Computed values

Ba2NbVRe2O14 (R3) / r2SCAN / Wulff shape flatness 1
eta-Hf4Ni2O / r2SCAN / Wulff shape flatness 1 / elongation of the Wulff polyhedron 1
InGaW6Te6 (P-6) / r2SCAN / Wulff shape flatness 1 / elongation of the Wulff polyhedron 11 / formation energy of a 5 nm nanoparticle -0.018 eV per atom
CuZnSc2GaO6 (R3m) / r2SCAN / Wulff shape flatness 1
CdAlSbSe (R3m) / r2SCAN+rVV10 / Wulff shape flatness 1 / surface energy weighted by Wulff facet area fractions 0.61 J/m2
InTaF6 (Ia-3) / r2SCAN / Wulff shape flatness 1 / elongation of the Wulff polyhedron 1 / particle sphericity from the Wulff construction 0.90
Ba2Ti6O13 (C2/m) / r2SCAN+U+rVV10 / Wulff shape flatness 1.16 / relative area of the most exposed facet family in the Wulff construction 21 % / surface energy weighted by Wulff facet area fractions 1.16 J/m2 / formation energy of a 5 nm nanoparticle -3.234 eV per atom
CsSr2LaRu4Ir4Si4As4 (P4mm) / r2SCAN / Wulff shape flatness 3.93 / surface energy weighted by Wulff facet area fractions 0.68 J/m2 / formation energy of a 5 nm nanoparticle -0.660 eV per atom